{"compound": "FeOCl (ferric oxychloride)", "space_group": "P2/c", "method": "PBE", "maximum site-projected spin moment [μB]": 3.638}
{"compound": "Y3ScO6", "space_group": "Cmc21", "method": "MACE-MPA-0 (machine-learned potential)", "mean atomic volume [Å3/atom]": 13.9}
{"compound": "ordered In0.5Al0.5N", "space_group": "P3m1", "method": "PBE", "theoretical E_gap [eV]": 0.91, "experimental value": "In0.5Al0.5N (alloy, wurtzite, P63mc): optical gap 2.56 eV (film, sputtered on sapphire, degenerate n-type 10^20-10^21 cm-3, Burstein-Moss shifted)"}
{"compound": "Sc2GeSiO7", "space_group": "Cm", "method": "PBEsol", "mean atomic volume [Å3/atom]": 11.9}
{"compound": "ZB gallium(III) arsenide", "system": "+1% (110) biaxial strain", "method": "PW91", "remark": "doubtful: the gap is so narrow that the bands may be inverted", "hole conductivity effective mass (directional harmonic mean) [m_0]": 0.047, "experimental value": "unstrained GaAs (F-43m): hole mass 0.5 m_e (averaged)"}
{"compound": "ordered CdSe0.5Te0.5", "space_group": "R3m", "method": "LDA (VWN)", "remark": "doubtful: it includes the strain energy of another functional's geometry", "energy relative to the P3m1 phase [meV atom⁻¹]": -2.32}
{"compound": "BiSb3Se4Te2", "system": "two-dimensional (2D) nanosheet, biaxial in-plane strain ε = -1.6%", "method": "PBE", "energy relative to the unstrained structure [meV atom⁻¹]": 3.843, "average in-plane stress (tensile positive) [N/m]": -1.295}
{"compound": "VAsBr", "system": "two-dimensional (2D) nanosheet, biaxial in-plane strain ε = +2%", "method": "SevenNet-0 (machine-learned potential)", "energy relative to the unstrained structure [meV atom⁻¹]": 7.447, "average in-plane stress (tensile positive) [N/m]": 1.833}
{"compound": "Fe4Co3Ni", "space_group": "P4/mmm", "system": "P4/mmm-type order, 50% pairs of dissimilar atoms", "method": "EAM (force field)", "mean atomic volume [Å3/atom]": 11.4}
{"compound": "ordered MgSn0.5Ge0.5O3", "space_group": "R3", "method": "SevenNet-l3i5+D3(BJ) (machine-learned potential)", "bulk modulus K [GPa]": 177}
{"compound": "anatase hafnia", "space_group": "I41/amd", "method": "SCAN", "remark": "doubtful: it includes the strain energy of another functional's geometry", "E_form [eV/atom]": -3.89, "experimental value": "HfO2 (phase not stated): formation enthalpy -1114 kJ/mol (298 K)"}
{"compound": "BAlP2", "space_group": "R3m", "method": "PBEsol", "theoretical E_gap [eV]": 0.35}